Calculated properties

GFN1-xTB (tight binding) run on GaAl5P3As3 (P3m1), at 2 GPa finished: mean atomic volume = 21 Å³ per atom
HSE06@PBE run on BiSb3S6, two-dimensional structure finished: calculated VBM–CBM gap = 1.3 eV
PBEsol run on GeSi3C4 (R3m), at 20 GPa finished: lattice parameter a = 2.836 angstrom, cell length c = 34.06 angstrom, density = 4.303 g cm⁻³, average nearest-neighbour interatomic distance = 1.780 angstrom, shortest C–neighbor distance in the first coordination shell = 1.699 angstrom, maximum distance from C to its first-shell neighbors = 1.943 angstrom
PBEsol run on VReTe4 (P-6m2, No. 187), at p = 0.5 GPa finished: density of states N(E) averaged over approximately EF ± 0.2 eV = 0.672 states/eV per atom, DOS spin polarization near EF = -26.31 %, maximum site-projected spin moment = 0.774 Bohr magnetons